Computed values

- monoclinic ZrO2 (P21/c), Zn on Zr's site, net spin 2 μB at charge +2 and 1 μB at charge +1: r2SCAN meta-GGA (remark: the same atoms are lower as another defect; one charge is never the lowest (negative U); from an extrapolated curve; such values missed their lab check) lattice relaxation energy in charge state +2, starting from the relaxed structure of charge state +1 0.69 eV, HR factor, q = +2, starting at the q = +1 geometry 19
- ordered Hf0.5Zr0.5O2 (Pc), H_i–F_O center, 1Hf+2Zr-coordinated O site (mean 2.11 Å), net spin polarization 0 μB in the +2 charge state and 1 μB in the +1 charge state: HSE06 hybrid DFT (remark: one charge is never the lowest (negative U); the pair isn't bound at some charges; such values missed their lab check) lattice relaxation energy in charge state +2, starting from the relaxed structure of charge state +1 1.05 eV, HR factor, q = +2, starting at the q = +1 geometry 23, effective phonon energy ħΩ in charge state +2, along the +2/+1 configuration coordinate 39 meV, effective phonon energy ħΩ in charge state +1, along the +2/+1 configuration coordinate 35 meV
- monoclinic HfO2 (P21/c), vacancy of Hf next to interstitial H, net spin 0 μB at charge +1 and 1 μB at charge 0, in a metastable form at charge 0: r2SCAN meta-GGA (remark: from an extrapolated curve; such values missed their lab check) lattice relaxation energy in charge state +1, starting from the relaxed structure of charge state 0 1.50 eV
- α-Al2O3 (R-3c), Ta on Al's site, net spin 1 μB at charge -3 and 0 μB at charge -4, in a metastable form at charge -3: DD-r²SCAN (remark: one charge is never the lowest (negative U); an unsure charge correction; such values missed their lab check) lattice relaxation energy in charge state -3, starting from the relaxed structure of charge state -4 1.22 eV, HR factor, q = -3, starting at the q = -4 geometry 22, effective phonon energy ħΩ in charge state -3, along the -3/-4 configuration coordinate 45 meV, lattice relaxation energy in charge state -4, starting from the relaxed structure of charge state -3 1.23 eV, HR factor, q = -4, starting at the q = -3 geometry 22, effective phonon energy ħΩ in charge state -4, along the -3/-4 configuration coordinate 45 meV
- Si, S_Si–Al_Si center, μ_tot(q = +1) = 0 μB, μ_tot(q = 0) = 1 μB: HSE06 hybrid DFT (remark: such values missed their lab check) lattice relaxation energy in charge state +1, starting from the relaxed structure of charge state 0 0.27 eV, HR factor, q = +1, starting at the q = 0 geometry 9.5, effective phonon energy ħΩ in charge state +1, along the +1/0 configuration coordinate 29 meV, lattice relaxation energy in charge state 0, starting from the relaxed structure of charge state +1 0.05 eV, HR factor, q = 0, starting at the q = +1 geometry 3.2, effective phonon energy ħΩ in charge state 0, along the +1/0 configuration coordinate 17 meV
- α-quartz SiO2 (P3221), Hf on Si's site next to interstitial Na, net spin 1 μB at charge 0 and 0 μB at charge -1: HISS (remark: one charge is never the lowest (negative U); a lower electronic state was found; such values missed their lab check) lattice relaxation energy in charge state 0, starting from the relaxed structure of charge state -1 3.30 eV, lattice relaxation energy in charge state -1, starting from the relaxed structure of charge state 0 3.01 eV
- rutile SnO2 (P42/mnm), In on Sn's site, net spin 2 μB at charge +1 and 1 μB at charge 0: HISS (remark: such values missed their lab check) lattice relaxation energy in charge state +1, starting from the relaxed structure of charge state 0 1.37 eV, HR factor, q = +1, starting at the q = 0 geometry 46, effective phonon energy ħΩ in charge state +1, along the +1/0 configuration coordinate 26 meV, lattice relaxation energy in charge state 0, starting from the relaxed structure of charge state +1 1.46 eV, HR factor, q = 0, starting at the q = +1 geometry 44, effective phonon energy ħΩ in charge state 0, along the +1/0 configuration coordinate 29 meV